First-principles data

Formula & Space group & System & Theory & Remark & Formation energy [eV] \\
\hline
PbSnTe2 & R-3m & neutral Te-on-Pb antisite, 28-atom cell, from the pure elements & PBEsol & doubtful & 1.3 \\
AlAs3GaIn & Pm & neutral vacant As site (Va(As)) (site 2 of 6), 24-atom supercell, referenced to the pure elements & PBE+D4 & doubtful: it includes the strain energy of another functional's geometry & 2.9 \\
AlInO3 & R32 & neutral vacant O site (Va(O)) (next to 2 Al and 2 In), 40-atom supercell, referenced to the pure elements & PBE+D3(BJ) & doubtful: it includes the strain energy of another functional's geometry & 3.2 \\
PtSe2Te2Ti & Pm & neutral vacant Ti site (Va(Ti)), 24-atom supercell, referenced to the pure elements & PBE+D3(BJ) & - & 3.6 \\
KZn4As3 & P4/mmm & neutral Zn-on-As antisite (8-fold site), 32-atom cell, from the pure elements & r²SCAN & - & 1.3 \\
H4Mg3O5 & P-3m1 & neutral vacant H site (Va(H)) (site 2 of 2), 48-atom supercell, referenced to the pure elements & MACE-MPA-0+D3(BJ) (machine-learned potential) & - & 2.3 \\
CoNi3Si8 & P4/mmm & neutral vacant Ni site (Va(Ni)) (site 1 of 2), 48-atom supercell, referenced to the pure elements & r²SCAN & - & 2.7 \\
Zr2SiGeO8 & C2 & neutral Ge-on-Zr antisite (site 2 of 2), 24-atom cell, from the pure elements & PBE & doubtful: it includes the strain energy of another functional's geometry & 7.4 \\